formula, space group, case, method, result, lab value
BiTeI, No. 156, "gap: HSE06, wavelength: 589, thickness: 500", "r²SCAN+D4 with independent particles and HSE06's gap, at 589 nm", n(589 nm) 4.31; Δn(589 nm) 0.710, -
NaBH4, No. 186, -, DFT-PBE, enthalpy of formation -0.32 eV/atom, NaBH4 (Fm-3m): formation enthalpy = -188.6 kJ/mol (298 K)
Mg2TlBr6, No. 2, -, r²SCAN+rVV10, atomic volume 28.9 Å^3/atom, -
CoLa2H2, No. 139, -, DFT-PBE, calculated band-gap energy 0.00 eV, -
Fe2Ta3Si3, No. 63, treated as non-magnetic, DFT-r2SCAN, atomic volume 13.7 Å^3/atom, -
NiTa2, No. 139, -, DFT-PBE, theoretical density 14.58 g/cm^3; atomisation energy per atom 7.03 eV/atom; total DOS at the Fermi energy 1.50 per eV per atom, -
Fe2Na3O4, No. 15, -, DFT-r2SCAN, theoretical density 3.60 g/cm^3; atomisation energy per atom 4.28 eV/atom, -
MnCaF5, No. 71, -, r²SCAN+U, enthalpy of formation -3.38 eV/atom, -
Lu2TeI2, No. 166, -, r²SCAN+rVV10, theoretical density 7.70 g/cm^3; atomisation energy per atom 4.18 eV/atom; total DOS at the Fermi energy 0.418 per eV per atom, -
BaSi2, Pnma, -, LAK, magnetization M 0.00 Bohr magnetons per atom, -
corundum-type Co2O3, -, element: Co, PBEsol+U+V (U and V by linear response), maximum atomic moment m_max within PBEsol+U+V 0.00 Bohr magnetons, -
Au3Cu2K, No. 191, -, DFT-r2SCAN, shear modulus μ 32 GPa; elastic modulus (E) 85 GPa, -